{"compound": "Al5PtZr", "space_group": "P4/mmm", "method": "DFT (r2SCAN)", "reflectance at a wavelength of 450 nm [%]": 46, "reflectance at a wavelength of 550 nm [%]": 48, "reflectance at a wavelength of 633 nm [%]": 54, "reflectance at a wavelength of 650 nm [%]": 54}
{"compound": "Bi2Y", "space_group": "Pnma", "method": "r²SCAN+rVV10", "reflectance at a wavelength of 450 nm [%]": 58, "reflectance at a wavelength of 550 nm [%]": 61, "reflectance at a wavelength of 633 nm [%]": 56, "reflectance at a wavelength of 650 nm [%]": 56}
{"compound": "MoNi6Ti", "space_group": "Pmm2", "method": "DFT (r2SCAN)", "reflectance at a wavelength of 450 nm [%]": 64, "reflectance at a wavelength of 550 nm [%]": 61, "reflectance at a wavelength of 633 nm [%]": 62, "reflectance at a wavelength of 650 nm [%]": 62}
{"compound": "GdNiO3", "space_group": "R-3c", "method": "r²SCAN+U", "reflectance at a wavelength of 450 nm [%]": 11, "reflectance at a wavelength of 550 nm [%]": 18, "reflectance at a wavelength of 633 nm [%]": 23, "reflectance at a wavelength of 650 nm [%]": 23}
{"compound": "LaNiSi2", "space_group": "Cmmm", "method": "DFT (r2SCAN)", "reflectance at a wavelength of 450 nm [%]": 46, "reflectance at a wavelength of 550 nm [%]": 53, "reflectance at a wavelength of 633 nm [%]": 54, "reflectance at a wavelength of 650 nm [%]": 53}
{"compound": "Ag3F", "space_group": "Pmm2", "method": "DFT (r2SCAN)", "reflectance at a wavelength of 450 nm [%]": 34, "reflectance at a wavelength of 550 nm [%]": 65, "reflectance at a wavelength of 633 nm [%]": 74, "reflectance at a wavelength of 650 nm [%]": 74}
{"compound": "InPt2Sc2", "space_group": "P4/mbm", "method": "DFT (r2SCAN)", "reflectance at a wavelength of 450 nm [%]": 48, "reflectance at a wavelength of 550 nm [%]": 56, "reflectance at a wavelength of 633 nm [%]": 63, "reflectance at a wavelength of 650 nm [%]": 64}
{"compound": "AlRu3Zr2", "space_group": "P4/mmm", "method": "DFT (r2SCAN)", "reflectance at a wavelength of 450 nm [%]": 50, "reflectance at a wavelength of 550 nm [%]": 50, "reflectance at a wavelength of 633 nm [%]": 48, "reflectance at a wavelength of 650 nm [%]": 48}
{"compound": "La8In", "space_group": "C2/m", "method": "DFT (r2SCAN)", "reflectance at a wavelength of 450 nm [%]": 69, "reflectance at a wavelength of 550 nm [%]": 72, "reflectance at a wavelength of 633 nm [%]": 70, "reflectance at a wavelength of 650 nm [%]": 70}
{"compound": "RhIrIn4", "space_group": "P4/mmm", "method": "DFT (r2SCAN)", "reflectance at a wavelength of 450 nm [%]": 32, "reflectance at a wavelength of 550 nm [%]": 35, "reflectance at a wavelength of 633 nm [%]": 41, "reflectance at a wavelength of 650 nm [%]": 43}
{"compound": "ZrNbTe4", "space_group": "C2/m", "method": "r²SCAN+rVV10", "reflectance at a wavelength of 450 nm [%]": 30, "reflectance at a wavelength of 550 nm [%]": 32, "reflectance at a wavelength of 633 nm [%]": 36, "reflectance at a wavelength of 650 nm [%]": 37}
{"compound": "AgAuZr6", "space_group": "Pm-3", "method": "DFT (r2SCAN)", "reflectance at a wavelength of 450 nm [%]": 58, "reflectance at a wavelength of 550 nm [%]": 70, "reflectance at a wavelength of 633 nm [%]": 70, "reflectance at a wavelength of 650 nm [%]": 71}
{"compound": "GaHfTa", "space_group": "Fmmm", "method": "DFT (r2SCAN)", "reflectance at a wavelength of 450 nm [%]": 48, "reflectance at a wavelength of 550 nm [%]": 49, "reflectance at a wavelength of 633 nm [%]": 50, "reflectance at a wavelength of 650 nm [%]": 50}
{"compound": "B4Cr2Mo", "space_group": "Immm", "method": "DFT (r2SCAN)", "reflectance at a wavelength of 450 nm [%]": 47, "reflectance at a wavelength of 550 nm [%]": 55, "reflectance at a wavelength of 633 nm [%]": 60, "reflectance at a wavelength of 650 nm [%]": 61}
{"compound": "Y2NbNi9", "space_group": "P4/mmm", "method": "DFT (r2SCAN)", "reflectance at a wavelength of 450 nm [%]": 62, "reflectance at a wavelength of 550 nm [%]": 60, "reflectance at a wavelength of 633 nm [%]": 62, "reflectance at a wavelength of 650 nm [%]": 62}
{"compound": "Ga9Y3Zn2", "space_group": "Immm", "method": "DFT (r2SCAN)", "reflectance at a wavelength of 450 nm [%]": 61, "reflectance at a wavelength of 550 nm [%]": 63, "reflectance at a wavelength of 633 nm [%]": 63, "reflectance at a wavelength of 650 nm [%]": 63}